Simulation summary

formula	symmetry	method	result
BiGaO3	Pmc2_1	r2SCAN	mean Bader charge (Bi) 1.93 e; mean Bader charge (Ga) 1.98 e; mean Bader charge (O) -1.30 e
CaIn2Bi5	I4/mmm	r²SCAN+rVV10	elastic constant (C11) 50.3 GPa; elastic constant (C12) 45.9 GPa; elastic constant (C13) 45.9 GPa; elastic constant (C33) 74.5 GPa; elastic constant (C44) 11.8 GPa; elastic constant (C66) 26.2 GPa